When Ba2TiSnO6 (Fm-3m, no. 225) is calculated with GGA-PBEsol, the lattice constant a is 8.094 Å.

We ran r²SCAN on La2YIn3Te6 (C2/m) and found that its lattice constant a is 7.905 Å, its lattice constant b is 13.68 Å and its lattice constant c is 8.486 Å.

When germanium on the silicon site in pyrite-type SiN2 (1 in 8) is calculated with r²SCAN, the lattice constant a is 4.471 Å, the mean distance from the doped site to its 6 nearest neighbours is 1.970 Å and the change in volume per atom is 2.023 %.

When bismuth on the tellurium site (site 4 of 5) in Pt5S2Se3Te5 (P3m1, no. 156) (1 in 15) is calculated with r2SCAN+D3(BJ), the lattice constant a is 3.876 Å, the lattice constant c is 25.17 Å, the mean distance from the doped site to its 3 nearest neighbours is 2.734 Å and the change in volume per atom is -0.127 %.

When YF3 (Pm-3m, no. 221) is calculated with GGA-PBEsol, the lattice constant a is 4.331 Å, the density is 2.983 g/cm³, the mean distance to the nearest neighbour is 2.165 Å and the mean distance from Y to its 6 nearest neighbours is 2.165 Å. Experiment gives YF3 (Pnma) a density of 5.069 g/cm³.

We ran GGA-PBEsol on indium on the niobium site in NbCo2 (Fd-3m, no. 227) (1 in 8) and found that its lattice constant a is 6.660 Å, its mean distance from the doped site to its 16 nearest neighbours is 2.822 Å and its change in volume per atom is 0.638 %.

We ran r²SCAN on chlorine on the oxygen site (6-fold site) in SrCu2O3 (Cmmm, no. 65) (1 in 18) and found that its lattice constant a is 3.975 Å, its lattice constant b is 11.62 Å, its lattice constant c is 3.565 Å, its mean distance from the doped site to its 2 nearest neighbours is 2.169 Å and its change in volume per atom is 4.067 %.

When zirconium on the actinium site in AcScO3 (Imma, no. 74) (1 in 8) is calculated with r²SCAN, the lattice constant a is 5.798 Å, the lattice constant b is 8.154 Å, the lattice constant c is 5.792 Å, the mean distance from the doped site to its 5 nearest neighbours is 2.258 Å and the change in volume per atom is -1.277 %.